r²SCAN+D3(BJ)-ATM gives the (11-20) surface plane of In2Zn2O5 (space group R3m, No. 160) (3.4 Å thick film) a surface energy of 1.0 J/m2.